Calculated properties

Calculations on the entrance complex for the Ta(CH₃O)₄(HCHO) + H₂ abstraction channel of the gas-phase H + Ta(CH₃O)₅ reaction (doublet) with ωB97X-D3(BJ) yield an entropy change from the isolated reactants at 298 K and 1 bar of -60.5 J/(mol K), a Hirshfeld partial charge summed over the first reactant's atoms of -0.01 e and a total spin population on the atoms of the first reactant of 0.02.

Calculations on O interstitial near the m-HfO₂(001)/a-SiO₂ interface (2.2 Å into the monoclinic HfO2 from interface 1, bonded to 2 Hf + 1 O at charge +2, bonded to 2 Hf + 1 Si at charge -2) with DFT (r2SCAN) (remark: one site in one model; shallow levels aren't counted; the defect moves or rebonds away from this site; its depth differs with its charge) yield a thermodynamically stable charge state at E_F = E_VBM of monoclinic HfO₂ of 2 e and a stable charge state at E_F = E_CBM of monoclinic HfO₂ of -2 e.

Calculations on the gas-phase dissociative ionization e⁻ + Ni(MeCp)(OH) → Ni(MeCp)⁺ + OH + 2 e⁻ with CCSD(T)//ωB97X-D3(BJ) (remark: not checked against measurements; a ground state's spin is unsure) yield a thermochemical onset at 0 K of 10.90 eV.

With r2SCAN ΔSCF on HSE06 geometries, we obtain for a Si atom (bonded to 3 Si at 2.33 to 2.34 Å and 1 Ge at 2.39 Å; 2.9 Å from the defect's centre; 7.8 Å into the Si0.75Ge0.25 from the interface) at interstitial H (charge +1; 8.1 Å into the Si0.75Ge0.25 from the interface) in a stack of SiO2 on Si0.75Ge0.25(001) strained to Si (remark: atoms' shifts narrowly missed their lab check; one small model of the interface; the alloy is an ordered stand-in; the frozen core made Si's shifts 12% too large in test molecules) a Si 2p XPS chemical shift relative to the average binding energy inside defect-free Si₀.₇₅Ge₀.₂₅ of 0.30 eV.

With r2SCAN on HSE06 geometries, we obtain for a rhenium dopant on a silicon site in α-quartz silica [P3₂21, no. 154] (charge +1, spin 1, about C2 symmetry, nucleus: O with 1 Si at 1.66 Å and 1 Re at 1.82 Å, 1.82 Å from the atom with the most spin, mean of 2 alike) a C_Q(¹⁷O) of -4.71 MHz and a spin-up minus spin-down electron count in the atom's Voronoi cell of 0.137 electrons.

With ωB97M-V/SMD//B3LYP-D4, we obtain for the reaction of H₃PO₄(aq) with the low-k SiOCH model cluster Si(CH₃)(OH)₂-OSiH₃ that cleaves the Si–O bond (1 further explicit water, etchant at 1 mol/L, associative path) (remark: this method missed its lab check) a ΔE‡_elec(gas) contribution to ΔG‡ (25 °C) of 52.5 kJ mol⁻¹, a continuum solvation contribution to the Gibbs energy of activation at 25 °C of -19.1 kJ mol⁻¹, a ZPE contribution to ΔG‡ at 25 °C of 5.2 kJ mol⁻¹, a finite-temperature enthalpy correction to the Gibbs free energy barrier (without ZPVE) at 25 °C of -0.9 kJ mol⁻¹ and a −TΔS contribution to ΔG‡ at 25 °C of 52.9 kJ mol⁻¹.

With TASK, we obtain for oxygen interstitial close to the amorphous HfO₂/amorphous In₂O₃ interface (1.0 Å into the amorphous In2O3 from interface 1, bonded to 1 Hf + 2 In at charge +2, bonded to 2 Hf + 2 In at charge -2) (remark: one site in one model; the glass itself may hold the carrier; the defect moves or rebonds away from this site; not converged with the cell's size; the same calculation in HSE06 missed its lab check) a (+2/0) charge transition level above the VBM of amorphous In₂O₃ of 0.37 eV.

With ωB97M-V/C-PCM//B3LYP-D4, we obtain for Si–N bond cleavage in Si(NHSiH₃)₂(NH₂)-NHSiH₃ (a silicon nitride cluster model) by HF₂⁻ with NH₄⁺ in aqueous solution (3 further explicit waters, etchant at 1 mol/L, its parts already together, associative path) (remark: this method missed its lab check) a free energy of adduct intermediate IM3 with respect to the isolated reactants at 25 °C of 4.6 kJ mol⁻¹, a relative Gibbs energy of TS4 (Si-N bond breaking, 25 °C, separated reactants set to zero) of 11.5 kJ mol⁻¹ and a free energy of the product complex with respect to the isolated reactants at 25 °C of -44.4 kJ mol⁻¹.

With PBEsol ΔSCF on HSE06 geometries, we obtain for an added Ti atom (bonded to 5 O at 1.74 to 2.08 Å; 2.3 Å into the amorphous In3GaZn2O8 from the interface) at Ti on In's site with added H (charge +2; 1.9 Å into the amorphous In3GaZn2O8 from the interface) in a stack of amorphous Al2O3 on amorphous In3GaZn2O8 (remark: atoms' shifts narrowly missed their lab check; one small model of the interface; a final state kept from drawing electrons into an empty level) a XPS binding energy of Ti 2p3/2 from the valence-band edge of amorphous In₃GaZn₂O₈, with single-line calibration to experiment of 456.81 eV.

With HSE06 ΔSCF on r2SCAN+rVV10 geometries, we obtain for a surface Hf atom (bonded to 6 O, and to Cl of the adsorbate; 1.8 Å below the adsorbate-free surface's top heavy atom; one of 2 alike) beside intact adsorbed GaCl3 on hydroxylated monoclinic HfO2(-111), with 2.3 terminal OH and 2.3 bridging OH per nm² (coverage 0.76 per nm²) (remark: its lab check passed, but had no case like this; less sure for a transition metal in a compound) a Hf 4f7/2 relative binding energy (substrate line set to zero) of 0.11 eV.

With DFT (PBEsol), we obtain for the band of the rock of CH3 bonded to C (mixed with the rock of CH2 bonded to C and O; the 3rd highest in wavenumber of 3 such; 4 modes per cell) at the reacting site after the step O-H* + Si(OEt)4 → O-Si(OEt)3* + EtOH on a-InGaZnO₄ with 6.9 surface OH sites per nm² (1.2 nm² cell) (remark: not checked against measurements; one small patch, and a learned potential made the glass; the product may have lower forms; rough, from few k-points) an IR intensity per cell summed over both in-plane directions of 160 km/mol.

With hybrid DFT (HSE06), we obtain for a titanium dopant on a carbon site in 4H-silicon carbide [P6₃mc, no. 186] (4H polytype, hexagonal (h) C site, charge +1, 1 unpaired electron, Ti relaxed off the site, like an interstitial beside a vacancy) (remark: from a small supercell, whose images affect the defect strongly) an on-site force constant of Ti along the softest direction of 20.5 eV/Å², an on-site force constant of Ti along the intermediate principal axis of 30.7 eV/Å² and a largest eigenvalue of the on-site force-constant matrix of Ti of 30.9 eV/Å².